DFT results

r2SCAN+rVV10 run on Ti2MnFePt4 (Cmmm, #65) finished: electronic DOS in a window of about ±0.4 eV centered on the Fermi energy = 0.612 states/eV per atom, spin polarization ratio near the Fermi energy = -39.56 %, maximum spin magnetic moment on a single atom = 3.901 Bohr magnetons, ΔE_mix vs. I4/mmm TiFePt2 and I4/mmm TiMnPt2 = 5.729 meV/atom
DFT-r2SCAN run on Sn3Si2Ge4C3 (Cm, #8) finished: electronic DOS in a window of about ±0.4 eV centered on the Fermi energy = 0.042 states/eV per atom, maximum zone-centre vibrational frequency of the computational cell = 714.5 1/cm, ΔE_mix vs. R3m SnGe2C and R3m SnSi2C = -37.73 meV/atom
r2SCAN+D3(BJ)-ATM run on SrCu3S2O2 (Amm2, #38) finished: electronic DOS in a window of about ±0.4 eV centered on the Fermi energy = 0.327 states/eV per atom
OFR2 run on La2LuZr3Ga4 (C222, #21) finished: electronic DOS in a window of about ±0.4 eV centered on the Fermi energy = 1.049 states/eV per atom
GAM run on Sr2PtCuP2 (Amm2, #38) (remark: doubtful) finished: electronic DOS in a window of about ±0.4 eV centered on the Fermi energy = 0.263 states/eV per atom
OFR2 run on In6BiSbTe4 (C2/m) finished: electronic DOS in a window of about ±0.4 eV centered on the Fermi energy = 0.345 states/eV per atom
DFT-r2SCAN run on La6InAgZn4 (I4/mmm), on the lattice of Y6InAgZn4 finished: electronic DOS in a window of about ±0.4 eV centered on the Fermi energy = 0.803 states/eV per atom
DFT-HSE06 run on hcp Mg finished: electronic DOS in a window of about ±0.4 eV centered on the Fermi energy = 0.328 states/eV per atom
DFT (LDA) run on TiWC (I41md) finished: electronic DOS in a window of about ±0.4 eV centered on the Fermi energy = 0.431 states/eV per atom
SOGGA11 run on TiPO4 (Cmcm, #63) (remark: doubtful) finished: electronic DOS in a window of about ±0.4 eV centered on the Fermi energy = 0.446 states/eV per atom
DFT-PBEsol run on SrCaY2Au4Zn4 (C2/m, #12), -2.4% equibiaxial strain in (001) (remark: doubtful: the average over energy may be far from the value at the Fermi level itself, and can even change the other way) finished: electronic DOS in a window of about ±0.4 eV centered on the Fermi energy = 0.611 states/eV per atom
SG4 run on MgLaScCd (Imm2, #44) finished: electronic DOS in a window of about ±0.4 eV centered on the Fermi energy = 1.071 states/eV per atom
mBEEF run on Sr2ZnCd3Al2Si2 (C2, #5) finished: electronic DOS in a window of about ±0.4 eV centered on the Fermi energy = 0.233 states/eV per atom
SOGGA run on AuAg2Sn (C2/m, #12) finished: electronic DOS in a window of about ±0.4 eV centered on the Fermi energy = 0.301 states/eV per atom
optPBE-vdW run on Pt2B (Pnnm, #58) finished: electronic DOS in a window of about ±0.4 eV centered on the Fermi energy = 0.307 states/eV per atom
HISS run on Y4PSbBi2 (P2/m, #10) finished: electronic DOS in a window of about ±0.4 eV centered on the Fermi energy = 0.093 states/eV per atom, maximum zone-centre vibrational frequency of the computational cell = 227.5 1/cm
SOGGA run on Y2ZnIn (P4/mmm) finished: electronic DOS in a window of about ±0.4 eV centered on the Fermi energy = 0.673 states/eV per atom
DFT-r2SCAN run on Sn2Pb9Si (P3m1, #156) finished: electronic DOS in a window of about ±0.4 eV centered on the Fermi energy = 0.227 states/eV per atom, G_VRH = 13.04 GPa, Young's modulus (Voigt–Reuss–Hill average) = 34.58 GPa, elastic stiffness c11 = 52.64 GPa, elastic stiffness c12 = 25.41 GPa, elastic stiffness c13 = 21.10 GPa
DFT-HSE06 run on Mo3ZrSe8 (P-3m1, #164) finished: electronic DOS in a window of about ±0.4 eV centered on the Fermi energy = 0.376 states/eV per atom
TM run on NbTa2C3 (C2/m, #12) finished: electronic DOS in a window of about ±0.4 eV centered on the Fermi energy = 0.327 states/eV per atom
optB86b-vdW run on CoRu2Cu (P4/mmm, #123) finished: electronic DOS in a window of about ±0.4 eV centered on the Fermi energy = 1.311 states/eV per atom, spin polarization ratio near the Fermi energy = -8.62 %, maximum spin magnetic moment on a single atom = 0.666 Bohr magnetons
DFT-r2SCAN run on AuAsS (Pnma) finished: electronic DOS in a window of about ±0.4 eV centered on the Fermi energy = 0.102 states/eV per atom
HSE06+D3(BJ) run on HfZrTiTe6 (P312) finished: electronic DOS in a window of about ±0.4 eV centered on the Fermi energy = 0.262 states/eV per atom
DFT-HSE06 run on Sn7Ge3PbSi (P3m1, #156), at 4.5 GPa finished: electronic DOS in a window of about ±0.4 eV centered on the Fermi energy = 0.035 states/eV per atom